We ran r2SCAN on r2SCAN+rVV10 geometries on the reaction S-S + HF → S-F + H-S of one molecule with one S-S bond in GeS2 glass (at one 2.06 Å bond picked for a low transition state, with the attacked S bonded to 2 S, and the leaving S to 1 S and 1 Ge at an angle of 96° to the bond) (remark: barely checked against measurements; a learned potential made the glass; other bonds change too; probably about 0.2 eV too low, to judge by coupled cluster on molecules) and found that its transition-state energy relative to the gas-phase molecule and pristine glass is 1.96 eV and its reaction barrier measured from the molecule's most stable state beside the bond is 2.19 eV.
When an In atom (neighbours O at 2.05, 2.07, 2.13, 2.30, 2.39 and 2.51 Å; nearest metal Zn at 2.94 Å; 2.57 Å from the defect) at an O vacancy (charge +2; the missing O was bonded to 3 In; nearest metals In at 2.3 Å, In at 2.6 Å, In at 2.7 Å, Ga at 2.8 Å and Ga at 3.1 Å) in amorphous InGaZnO4 cooled from the melt at 3 K/ps is calculated with HSE06 ΔSCF on r2SCAN geometries (remark: not checked against measurements; a learned potential made the glass; without the cell's charged background, about 0.2 eV higher per unit of positive charge), the In 3d binding energy relative to the average for indium in the defect-free film is 0.67 eV.
We ran rev-vdW-DF2 on Al/Ir-terminated IrAl(110) with adsorbed Ir(PF3) (remark: this method missed its lab check) and found that its ΔE_form (ref. Ir(s), HF(g), PH3(g), H2(g)) is -1.72 eV.
We ran ωB97M-V//r2SCAN+rVV10 on the reaction Al* + 3 CH3OH(g) → Al vacancy holding 3 H + Al(OCH3)3(g) at a top Al atom (originally bonded to 3 O) on bare α-Al2O3(0001) (1.37 nm² cell) (remark: r2SCAN+rVV10 missed its lab check on which materials etch) and found that its ΔE_overall per atom removed is -0.37 eV.
When the aqueous-phase hydrolysis of the Si-N linkage by water in the Si(NH2)3-N(CH3)SiH3 cluster representing SiCN (3 further explicit waters, in pure water, associative path) is calculated with PBE0-D3(BJ)/SMD//B3LYP-D4 (remark: this method missed its lab check; probably overstates the barrier, as another protonated group would leave first; ωB97M-V's Si-N barriers are far below those from measured etch rates), the ΔG‡(25 °C, largest rise from reactants or any earlier minimum, incl. off-path) is 92.6 kJ mol⁻¹ and the log10 of the pseudo-first-order Eyring rate constant per bond in s⁻¹ at 25 °C in pure water is -3.4.
When W migration by the interstitial mechanism in wurtzite GaN in P63mc (path: the lowest for long-range travel within one plane, charge +3) is calculated with DFT-HSE06 (remark: the supercell may bias an open shell's anisotropy; not checked against measurements), the rate of change of the diffusion barrier with equibiaxial tensile strain in the (001) plane is -53 meV/%, the smallest signed change in migration barrier per unit tensile strain over all orientations, uniaxial stress along [100] is -75 meV/% and the max. dE_m/dε over orientations (uniaxial stress ∥ [100], tensile ε > 0) is 49 meV/%.
We ran r2SCAN+rVV10//rev-vdW-DF2 on CH3NCH on Si-terminated TaSi2(10-12) (remark: the same calculation in rev-vdW-DF2 missed its lab check) and found that its formation energy relative to CH4(g), NH3(g) and H2(g) is 1.86 eV.
We ran harmonic transition-state theory on rev-vdW-DF2 on Co(CH2CHCH2)* dissociation to Co(CH2CHCH)* + H* on the CoAl(110) surface exposing both Al and Co (remark: this method missed its lab check on barriers) and found that its log10 of the reverse reaction rate per site in s⁻¹ at unit coverages and 300 °C is 8.9.